crystal & symmetry & system & theory & remark & result \\
\hline
gaseous Ga(C5H7O3)3 (C5H7O3 has SMILES COC(=O)C=C(C)[O-]) & - & from the crystal with space group P-1, 2 formula units per primitive cell, hypothetical packing copied from the Al analogue & rev-vdW-DF2 & - & smallest harmonic vibrational wavenumber ν̃_min 9 1/cm \\
β-Si$_3$N$_4$ & - & B–Si complex (B$_\text{Si}$–Si$_\text{N}$), on the N site with 3 Si neighbours at a mean 1.74 Å, net spin 1 μB at charge -1 and 0 μB at charge -2, in a metastable form at charge -1 & r2SCAN & one charge is never the lowest (negative U); the same atoms are lower as another defect; such energies were too low in their lab check & vertical PL energy, conduction band electron captured by the defect at q = -1 1.14 eV; vertical photoionization energy for electron emission from charge state -2 2.99 eV; vertical luminescence energy for valence-band hole capture, initial defect charge -2 2.00 eV; optical ionization energy (vertical) for hole detrapping from charge -1 3.85 eV \\
rhombohedral LaAlO$_3$ & - & Ni substitutional on Al (Ni$_\text{Al}$), net spin 1 μB at charge 0 and 2 μB at charge -1 & HISS & - & mass-weighted lattice relaxation ΔQ between the 0 and -1 charge states 2.21 amu^½ Å; maximum atomic displacement between charge states 0 and -1 0.14 Å \\
wurtzite ZnO & P63mc & Mo on Zn's site, charge +2, spin 1, about C3v symmetry & HSE06 & - & total net spin on molybdenum atoms 1.62 electrons; total net spin on oxygen atoms 0.32 electrons; total net spin on zinc atoms 0.05 electrons \\